First-principles data

compound, system, theory, remark, average distance between the defect P atom and 4 neighboring O atoms [Å], total spin magnetic moment [μB]
hafnon (HfSiO₄), "pair made of a silicon-on-hafnium antisite and a phosphorus-for-silicon substitution, q = +1, point group Cs", r2SCAN, the structure may be metastable in r2SCAN, 1.535, 0